Calculations on Pb₂CrO₄ in I4/mmm with SevenNet-l3i5 (machine-learned potential) yield a volume of 14.0 Å³/atom.